crystal  space group  system  method  remark  surface energy γ [J/m²]
Hg$_{2}$NiTeO$_{6}$  R$\bar{3}$  (0001) surface plane  DFT (r2SCAN)  may be polar  1.23